As₂SeS₂ (110) surface (P2₁/c), outermost layer As, subsurface Se, from the bulk band edges by r2SCAN+rVV10 -> electron affinity 4.2 eV
KHC2O4 (P21/c), (010) surface, ending in KO over O, from the bulk band edges by r2SCAN+rVV10 -> electron affinity 2.6 eV
ScGa7N8 (Cm), (021) surface, ending in Ga4N4 over ScGa3N4, from the bulk band edges by DFT-r2SCAN -> electron affinity 3.7 eV
Cs(C₂HO₄)(C₂H₂O₄)·2H₂O (1̄21) surface (P1̄), outermost layer O, subsurface O and H, from the bulk band edges by r2SCAN+rVV10 -> electron affinity 3.4 eV
Zn₂Ba₂B₆O₁₃ (001) surface (P1̄), outermost layer Zn, subsurface 2 O, from the bulk band edges by DFT-HSE06 -> electron affinity 1.2 eV
double perovskite NbScBa₂O₆ (100) surface, outermost layer Ba₂O₂, subsurface ScNbO₄, from the bulk band edges by DFT-r2SCAN -> electron affinity 0.6 eV
Sr2Fe2OSe2F2 (I4/mmm), (103) surface, ending in FeO over Se, from the bulk band edges by DFT-r2SCAN -> electron affinity 3.6 eV
AgF (101̄0) surface (P6₃/mmc), outermost layer Ag, subsurface 2 F, from the bulk band edges by DFT-r2SCAN -> electron affinity 5.6 eV